Computed values

cesium sodium mercury telluride (CsNaHgTe₂) [C2/m, no. 12], neutral Hg vacancy, cell size N_atoms = 30
functional: HSE
remark: doubtful: the cell, or its vacuum, may be too small for this result
calculated maximum bandgap in the neighbourhood of the Fermi energy: 1.540 eV
calculated energy of the lowest unoccupied state relative to the highest occupied state: 1.540 eV

magnesium ruthenium cobalt germanide (MgRuCoGe) [F4̄3m, no. 216], (110) slab, 6.3 Å slab
functional: HSE
remark: doubtful: it includes the strain energy of another functional's geometry
surface energy: 1.01 J m⁻²